## MoVTa4C4 in P-1, Zr_Ta (site 2 of 2), 1 in every 12 substituted
N12 results
remark: doubtful: it includes the strain energy of another functional's geometry
substitution energy: -0.02 eV

## VTaIn6O8 in Pmm2
DFT (r2SCAN) results
density: 5.655 g/cm³
mean distance to the nearest neighbour: 2.008 Å
lattice constant a: 5.937 Å
lattice constant b: 7.810 Å
lattice constant c: 6.642 Å
mean distance from V to its 4 nearest neighbours: 1.734 Å

## (100) PdBa2PH surface in P21/m, thickness t = 13.0 Å
N12-SX results
computed band gap: 0.48 eV

## Zn3Sr2O5 in Immm, V_Zn⁰ (4-fold site), supercell size: 50 atoms
hybrid DFT (HSE06) results
remark: doubtful: the run may have ended in a false, metastable or unconverged electronic or spin state
computed widest gap near the Fermi level: 2.265 eV
computed gap between filled and empty levels: 0.000 eV

## Pb4TeSO10 in Cm
hybrid DFT (HSE06) results
electron effective mass: 0.54 m_e

## potassium sulfhydrate in Cmcm
HSE12s results
computed widest gap near the Fermi level: 4.299 eV
computed gap between filled and empty levels: 4.299 eV

## ordered Mg0.75Cd0.25Se in P-43m
hybrid DFT (HSE06) results
computed widest gap near the Fermi level: 2.975 eV
computed gap between filled and empty levels: 2.975 eV

## Sr2Sc2Bi2S in I4/mmm, (100) surface, 9.7 Å film
DFT (r2SCAN) results
mean distance to the nearest neighbour: 2.781 Å
distance between the film's outermost nuclei: 7.939 Å
shortest distance between two atoms: 2.429 Å

## Sr2SiO4 in Fddd
hybrid DFT (HSE06) results
volume: 15.2 Å³/atom

## ZrWMo2S8 in P-6m2
mBEEF results
remark: doubtful: the cell's symmetry or starting geometry may have kept it from a lower structure
density of states within about 0.4 eV of the Fermi level: 0.135 states/eV per atom

## (11-20) BiInTe2 surface in R-3m, thickness t = 4.5 Å
vdW-DF-cx results
remark: doubtful: it includes the strain energy of another functional's geometry
surface energy: 0.40 J/m2

## YbPtSb in F-43m, neutral Yb interstitial, 24-atom cell
HSE12 results
density of states within about 0.4 eV of the Fermi level: 0.573 states/eV per atom

## ScInGaAlO6 in R3
hybrid DFT (HSE06) results
formation energy: -2.54 eV/atom

## MoNbN in P4/nmm
hybrid DFT (HSE06) results
remark: doubtful: it includes the strain energy of another functional's geometry
formation energy: -0.86 eV/atom

## AuPd2Se3 in P-3m1, Sb_Au, 1 in every 6 substituted
DFT (PBEsol) results
substitution energy: -1.08 eV

## (001) InPt3Rh surface in Cmcm, thickness t = 3.9 Å
DFT (PBEsol) results
surface energy: 1.95 J/m2

## Sn5InY8 in I-4, V_Y⁰ (site 2 of 2), 28-atom simulation cell, with respect to the elemental phases
hybrid DFT (HSE06) results
remark: doubtful: it includes the strain energy of another functional's geometry
formation energy: 3.23 eV

## Li2CdSb in Fm-3m
DFT-LDA results
remark: doubtful
mean Fermi velocity: 10.41 10⁵ m/s

## lithium hexachlorohafnate in R-3, ultrathin sheet, N = 3 layers
rVV10 results
computed smallest direct gap: 4.174 eV

## La2InGa in P4/mmm, (110) surface, 8.0 Å film
HISS+SOC results
remark: doubtful: it includes the strain energy of another functional's geometry
surface energy: 0.95 J/m2

## GaCu6Mn in Amm2, Co_Cu (site 2 of 4), 1 in every 24 substituted
DFT (r2SCAN) results
lattice constant a: 4.235 Å
lattice constant b: 5.138 Å
lattice constant c: 8.966 Å
mean distance from the doped site to its 12 nearest neighbours: 2.569 Å
change in volume per atom: -0.336 %

## NiPtCo2 in I4/mmm, Ni_Pt⁰, supercell size: 36 atoms
r2SCAN+rVV10 results
density of states within about 0.4 eV of the Fermi level: 0.813 states/eV per atom
spin polarisation near the Fermi level: -65.83 %
net spin moment of the cell: 46.03 μB
largest spin moment on one atom: 2.092 μB

## Ag4Zr, (001) thin film, ≈14-Å-thick layer, film plane {110} in the underlying cubic frame, outermost Ag exchanged for Cu
hybrid DFT (HSE06) results
computed band gap: 0.00 eV

## SnCu4Au in F-43m, Ga_Sn, 1 in every 4 substituted
DFT (r2SCAN) results
lattice constant a: 6.942 Å
mean distance from the doped site to its 16 nearest neighbours: 2.872 Å
change in volume per atom: -1.378 %